Computed values

PBE0@PBE predicts that the (11-20) surface of α-LiAlO2 in R-3m (5.6 Å film) has a calculated minimum direct band gap of 5.879 eV.
DFT (PBEsol) gives CsRbTeSe4 in No. 8 (remark: doubtful) a hole effective mass (harmonic mean over directions) of 0.557 m_0.
PET-OMat-S (machine-learned potential) predicts that Pd2GeSi in Pmc21 has a lowest zone-center optical phonon frequency (negative if imaginary) of 79.55 cm^-1.
rVV10 predicts that the (10-10) surface of hcp Y in P63/mmc (18.7 Å film) (remark: doubtful: it includes the strain energy of another functional's geometry) has a surface energy γ of 1.09 J/m2.
DFT (PBEsol) gives a neutral missing As atom (v_{As}) (next to 1 Al and 3 Ga) in Ga2AlAs3 in No. 8 (calculated in a cell of 30 atoms) (remark: doubtful: the moment doesn't fit the electron count, so bands are partly filled on this k-mesh) a total magnetization of the cell of 0.611 μ_B and a maximum site-projected spin moment of 0.093 μ_B.
r2SCAN meta-GGA predicts that a substitutional Hg impurity at the B site (Hg_{B}) (site 4 of 4) in B6P5N in No. 8 (site fraction 1/24) has a calculated widest DOS gap near the Fermi level EF of 1.268 eV and a calculated HOMO-LUMO energy gap ΔEHL of 0.000 eV.
DFT (PBEsol) predicts that the InGaSbAs(11-20) surface in No. 160 (6.5 Å thin film) has an ionization potential of 4.77 eV.
DFT (PBEsol) gives HfZr3N4 in No. 44 an electronic density of states near the Fermi level (within about 0.2 eV) of 0.257 states/eV per atom.
DFT-LDA gives a sheet of GaSe in P-6m2 (3 layers) an electron affinity (EA) of 4.47 eV. As measured, GaSe (phase not stated) has an electron affinity of 3.35 eV.
DFT-LDA gives a two-dimensional crystal of WMoO6 in No. 6 (2-layer) (remark: doubtful) an electron affinity (EA) of 8.30 eV.
MACE-MPA-0 (machine-learned potential) predicts that Si5GeN8 in I-4 has a mixing energy relative to Si3N4 and Ge3N4 in the I-43d structure of 11.39 meV atom⁻¹.
DFT (PBE) predicts that AuCu3-type LaPb3 has a bulk modulus of 47 GPa.